Relaxed structures from a DFT study of interstitial Co in GeSi3 (P-4m2)

They can include metastable forms and reference structures, such as a clean host or a free molecule. Learned potentials proposed many of the starting structures, and made any amorphous part.

A periodic cell (CoGe12Si36, charge -1), relaxed in r2SCAN with forces of up to 0.19 eV/Å left:
49
Lattice="-3.8855 -7.7711 -5.4926 3.8855 -7.7711 5.4926 -7.7711 3.8855 5.4926" pbc="T T T"
Si -5.788 -5.857 -2.745
Si -1.973 -5.847 -2.728
Co -3.873 -7.253 -2.426
Si -1.939 -11.682 -1.416
Si -5.855 -7.829 -1.42
Si -1.915 -7.808 -1.397
Si -5.837 -3.914 -1.426
Si -1.945 -3.897 -1.411
Ge -3.887 -7.773 0.017
Ge 0.006 -7.74 0.017
Ge -7.77 -3.897 -0.003
Ge -3.899 -3.902 -0.012
Ge -0.007 -3.829 0.011
Si 0.003 -13.596 1.318
Si -3.883 -9.738 1.371
Si 0.002 -9.703 1.4
Si -7.767 -5.84 1.394
Si -3.887 -5.833 1.4
Si 0.001 -5.791 1.401
Si -7.814 -1.969 1.413
Si -3.897 -1.967 1.384
Si 0 -1.867 1.429
Si -5.817 -9.737 2.729
Si -1.949 -9.735 2.739
Si -5.824 -5.828 2.743
Si -1.945 -5.848 2.748
Si -1.967 -1.98 2.745
Si -5.844 -1.949 2.741
Si -9.696 -5.844 2.76
Si -5.81 -11.685 4.055
Si -5.821 -7.784 4.068
Si -1.946 -7.799 4.076
Si 1.934 -7.802 4.053
Si -5.832 -3.888 4.085
Si -1.934 -3.915 4.079
Si -5.835 -0.005 4.085
Ge -3.888 -7.798 5.493
Ge 0.004 -7.798 5.477
Ge -7.763 -7.748 5.482
Ge -3.882 -3.9 5.482
Ge 0.009 -3.924 5.49
Ge -3.881 -0.007 5.494
Si 0.043 -5.87 6.89
Si -3.881 -5.847 6.88
Si -3.882 -1.959 6.883
Si -5.829 -5.853 8.227
Si -1.92 -5.854 8.211
Si -5.826 -1.96 8.234
Ge -3.881 -3.865 10.924

A periodic cell (CoGe12Si36, atomic moments summing to 1.1 μB), relaxed in r2SCAN with forces of up to 0.22 eV/Å left:
49
Lattice="-3.8855 -7.7711 -5.4926 3.8855 -7.7711 5.4926 -7.7711 3.8855 5.4926" pbc="T T T"
Co -3.889 -7.424 -2.692
Si -1.968 -5.853 -2.743
Si -5.812 -5.836 -2.75
Si -1.946 -11.692 -1.42
Si -5.848 -7.803 -1.403
Si -1.932 -7.821 -1.412
Si -5.828 -3.906 -1.409
Si -1.949 -3.911 -1.418
Ge -0.005 -15.525 0.009
Ge -3.879 -7.772 0.012
Ge -7.764 -3.893 0.006
Ge -3.885 -3.881 -0.007
Ge -0.009 -3.876 -0.004
Si -0.017 -13.49 1.345
Si -3.882 -9.741 1.383
Si -0.002 -9.693 1.404
Si -7.762 -5.84 1.394
Si -3.878 -5.819 1.39
Si 0.003 -5.818 1.404
Si -7.787 -1.964 1.416
Si -3.887 -1.95 1.4
Si 0.002 -1.935 1.408
Si -5.819 -9.727 2.744
Si -1.946 -9.73 2.744
Si 1.942 -9.735 2.747
Si -9.705 -5.868 2.745
Si -5.815 -5.829 2.732
Si -1.942 -5.849 2.748
Si -1.945 -1.973 2.756
Si -5.829 -1.945 2.75
Si -5.825 -11.664 4.099
Si -5.801 -7.773 4.066
Si -1.95 -7.792 4.087
Si 1.933 -7.794 4.091
Si -5.818 -3.893 4.076
Si -1.933 -3.916 4.087
Si -5.836 -0.002 4.083
Ge -7.756 -7.706 5.442
Ge -3.886 -7.789 5.509
Ge -0.008 -7.783 5.496
Ge -7.757 -3.865 5.488
Ge -3.881 -3.903 5.487
Ge 0.012 -3.915 5.492
Ge -3.899 -0.016 5.503
Si -3.885 -5.838 6.898
Si 0.009 -5.848 6.904
Si -3.875 -1.969 6.893
Si -1.941 -5.831 8.239
Si -5.821 -1.973 8.239

A periodic cell (CoGe12Si36, net moment 1 μB), relaxed in DD-RSH-CAM:
49
Lattice="-3.8855 -7.7711 -5.4926 3.8855 -7.7711 5.4926 -7.7711 3.8855 5.4926" pbc="T T T"
Si -1.935 -9.714 -2.728
Si -5.877 -5.835 -2.716
Si -1.943 -5.824 -2.716
Si -1.959 -11.667 -1.422
Si -5.835 -7.785 -1.4
Si -1.942 -7.77 -1.403
Si -5.81 -3.877 -1.423
Si -1.941 -3.875 -1.409
Ge -3.892 -11.653 0.008
Ge -0.028 -11.636 -0.002
Ge -7.77 -7.776 0.021
Ge -3.888 -7.771 0.009
Ge 0.004 -7.766 0.006
Ge -7.737 -3.903 0.004
Ge -3.878 -3.881 -0.001
Ge -0.002 -3.879 0.007
Ge -0.015 -0.026 -0.001
Si -0.054 -13.597 1.438
Si -3.887 -9.716 1.405
Si 0.007 -9.708 1.405
Si -7.775 -5.834 1.408
Si -3.874 -5.819 1.386
Si -0.006 -5.824 1.394
Si 0.014 -1.95 1.413
Si -7.716 -1.943 1.441
Si -3.873 -1.945 1.404
Si -5.835 -9.715 2.743
Si -1.942 -9.715 2.741
Si -5.813 -5.769 2.725
Si -1.944 -5.823 2.745
Si 1.936 -5.829 2.741
Si 1.944 -9.712 2.755
Si -5.783 -1.943 2.791
Si -1.933 -1.946 2.755
Si -5.811 -11.702 4.037
Si -5.844 -7.724 4.029
Si -1.935 -7.771 4.063
Si 1.935 -7.767 4.07
Si -5.818 -3.883 4.095
Si -1.944 -3.887 4.083
Si -5.825 0 4.098
Co -5.822 -9.715 5.524
Ge -3.87 -7.752 5.483
Ge -0.001 -7.778 5.492
Ge -3.876 -3.893 5.505
Si -3.9 -5.833 6.89
Si -0.013 -5.834 6.878
Si -3.894 -1.946 6.897
Si -1.953 -5.88 8.222

A periodic cell (CoGe12Si36, charge -1), relaxed in DD-RSH-CAM with forces of up to 0.14 eV/Å left:
49
Lattice="-3.8855 -7.7711 -5.4926 3.8855 -7.7711 5.4926 -7.7711 3.8855 5.4926" pbc="T T T"
Ge -3.86 -7.782 -5.457
Si -1.936 -9.73 -2.724
Si -1.995 -5.904 -2.671
Si -5.846 -5.848 -2.737
Si -1.925 -11.666 -1.405
Si -5.848 -7.783 -1.405
Si -1.927 -7.82 -1.378
Si -5.866 -3.901 -1.426
Si -2.035 -3.892 -1.285
Ge -3.894 -7.789 0.01
Ge 0.015 -7.782 0.031
Ge -7.82 -3.937 -0.036
Ge -0.01 -3.88 0.028
Ge -3.986 -3.902 0.067
Si -0.019 -13.626 1.429
Si -3.911 -9.733 1.401
Si -0.01 -9.726 1.416
Si -7.796 -5.851 1.389
Si -3.908 -5.863 1.422
Si 0.009 -5.824 1.409
Si -7.755 -2.025 1.36
Si -3.888 -1.941 1.42
Si 0.003 -1.947 1.43
Si -5.853 -9.736 2.725
Si -1.958 -9.737 2.735
Si -5.856 -5.855 2.742
Si -1.935 -5.822 2.729
Si -5.839 -1.952 2.743
Si 1.891 -9.656 2.824
Si 1.946 -5.825 2.766
Si -1.936 -1.95 2.759
Si -5.864 -11.67 4.048
Si -1.847 -7.777 4.012
Si -5.832 -7.799 4.051
Si 1.982 -7.737 4.116
Si -5.855 -3.899 4.052
Si -1.942 -3.897 4.07
Si -5.876 -0.002 4.05
Ge -3.796 -7.786 5.352
Ge -7.741 -7.793 5.524
Ge 0.031 -7.777 5.507
Ge -3.911 -3.868 5.457
Ge 0.006 -3.897 5.491
Ge -3.921 -0.015 5.485
Si -3.875 -5.779 6.855
Si -0.01 -5.831 6.892
Si -3.914 -1.954 6.879
Co -4.901 -7.79 7.551
Si -1.951 -5.827 8.222

A periodic cell (CoGe12Si36, charge -3), relaxed in DD-RSH-CAM with forces of up to 0.35 eV/Å left:
49
Lattice="-3.8855 -7.7711 -5.4926 3.8855 -7.7711 5.4926 -7.7711 3.8855 5.4926" pbc="T T T"
Si -1.942 -9.717 -2.739
Co -3.835 -7.771 -2.72
Si -5.833 -5.831 -2.744
Si -1.942 -11.65 -1.421
Si -5.897 -7.773 -1.394
Si -1.876 -7.767 -1.381
Si -5.828 -3.885 -1.429
Si -1.95 -3.905 -1.445
Ge -3.877 -11.656 0.009
Ge -3.892 -7.768 0.037
Ge -7.773 -3.891 -0.008
Ge -3.873 -3.883 -0.005
Ge -7.801 -7.78 0.071
Si -0.026 -13.556 1.345
Si -3.895 -9.718 1.415
Si -0.002 -9.715 1.41
Si -7.784 -5.808 1.418
Si -3.895 -5.81 1.406
Si 0.007 -5.823 1.429
Si -7.778 -1.957 1.399
Si -3.894 -1.95 1.403
Si -0.008 -1.988 1.362
Si -5.829 -9.706 2.748
Si -1.94 -9.71 2.75
Si -5.823 -5.817 2.745
Si -1.939 -5.826 2.749
Si -9.723 -1.944 2.727
Si -5.827 -1.946 2.75
Si -1.945 -1.949 2.747
Si 1.942 -5.828 2.781
Si -5.83 -11.656 4.046
Si -5.799 -7.757 4.046
Si -1.932 -7.771 4.064
Si 1.92 -7.783 4.066
Si -5.827 -3.882 4.072
Si -1.943 -3.886 4.072
Si -5.806 -0.01 4.061
Ge -3.871 -7.779 5.5
Ge 0.004 -7.778 5.507
Ge -7.737 -7.717 5.452
Ge -7.72 -3.874 5.549
Ge -3.883 -3.883 5.507
Ge -7.762 -0.054 5.458
Si -3.891 -5.834 6.89
Si -0.008 -5.837 6.895
Si -3.907 -1.963 6.927
Si -5.825 -5.845 8.238
Si -1.942 -5.839 8.24
Ge -3.887 -3.887 10.949
